DFT results

Calculations on the (110) facet of Cu2InS2Se (Cc) (terminated by a half-occupied layer of S over CuSe) with r2SCAN yield a work function of 5.63 eV.
With r2SCAN+rVV10 with HSE06 band edges, we obtain for F vacancy in SnPO3F (P21/c) a (+1/-1) charge transition level above the VBM of 2.54 eV and a (+1/-1) charge transition level below the CBM of 1.91 eV.
With r2SCAN, we obtain for the neutral Pd vacancy in InPd2Tm2 (P4/mbm) (palladium chemical potential at its upper limit) an unrelaxed formation energy E_f of 1.86 eV and a change in total magnetic moment excluding 4f moments of 0.0 μ_B.
With r2SCAN, we obtain for the (011) facet of MoPt2-type Pt2V (terminated by Pt over V) a direction-averaged surface stress (tensile positive) of 2.1 N/m.
Calculations on the P vacancy in GeMg2P4Sn (I-4) (growth conditions giving the lowest defect formation energy) with r2SCAN with HSE06 band edges yield a formation energy at the VBM for charge state +3 of 1.21 eV, a formation energy at the VBM for charge state +2 of 1.16 eV, a formation energy at the VBM for charge state +1 of 1.15 eV, a formation energy at the VBM for charge state 0 of 2.02 eV, a formation energy at the VBM for charge state -1 of 3.24 eV and a formation energy at the VBM for charge state -2 of 5.72 eV.
With r2SCAN, we obtain for the (110) facet of C3Cu2S3 (P-1) (terminated by Cu over S) a work function of 5.07 eV.
With r2SCAN with HSE06 band edges, we obtain for Al at the Ge position in Ca4GeN4 (P21/c) a (0/-1) charge transition level above the VBM of 0.86 eV and a (0/-1) charge transition level below the CBM of 1.60 eV.
With HSE06, we obtain for a C–F defect pair (C(O)–F(i)) in monoclinic O2Zr (P21/c) (remark: C_O–F_i(-1) can rearrange into a lower defect; the host may rearrange around C_O–F_i(-1); C_O–F_i can rearrange into a lower defect; F_i can rearrange into a lower defect) an E_bind (C(O)^0 + F(i)^-1 → (C(O)-F(i))^-1, energy cost of separating the pair) of 1.55 eV.
Calculations on the (110) facet of Ca5Ga2Sb6 (Pbam) (terminated by Ga over Sb, from the bulk band edges) with HSE06 yield a VBM depth below vacuum of 4.63 eV.
With r2SCAN+rVV10, we obtain for the (10-4) surface of KNdGeS4 (P21) (ending in K (out of K2Nd2Ge2) over S, half a plane of K2Nd2Ge2, 3 S, S, 3 S, KNd2Ge2 (out of K2Nd2Ge2) and 3 S) a surface formation energy of 0.38 J/m².
Calculations on a H interstitial in AlAs3In2 (I-4m2) with r2SCAN+rVV10 with HSE06 band edges yield a (+1/-1) charge transition level above the VBM of 0.74 eV and a (+1/-1) charge transition level below the CBM of 0.38 eV.
With HSE06, we obtain for the (100) facet of AgAsIn2S2 (I-4m2) (terminated by AgAsIn2S2 over AgAsIn2S2, from the bulk band edges) a VBM depth below vacuum of 5.70 eV.
Calculations on the (100) facet of AuCu3-type Sn3Y (Pm-3m) (terminated by YSn over 2 Sn) with r2SCAN yield a work function of 3.65 eV.
With HSE06, we obtain for F at the S position in Ho3S6Tb (P21/m) (2e Wyckoff site, (x, y, z) = (0.81, 0.25, 0.25)) (remark: 4f levels left out) a (+1/0) charge transition level above the VBM of 1.86 eV and a (+1/0) charge transition level below the CBM of 0.04 eV.
With r2SCAN with HSE06 band edges, we obtain for P at the Si position in NaSi (C2/c) (Wyckoff position 8f (0.06, 0.2, 0.69), at the chemical potential limit most favorable to the defect) an energy of defect formation with the Fermi level at the gap centre of 0.81 eV.
With HSE06, we obtain for Ga on Hf's site next to La on Hf's site in HfZrO4 (Pc) (an ordered alloy) a defect magnetic moment μ in the q = -2 state of 0 μ_B.